First-principles data

DD-PBE0 on HSE06 geometries run on monoclinic ZrO2 (space group P21/c), La on Zr's site next to Nb on Zr's site, charge -1, spin 1/2, about C1 symmetry, nucleus: Zr with 7 O at 2.06 to 2.27 Å, 3.4 Å from the atom with the most spin (remark: hardly checked against measurements for such a metal; the isotropic part lacks core polarization) finished: ⁹¹Zr dipolar hyperfine term T (A∥ = a_iso + 2T) = -0.52 MHz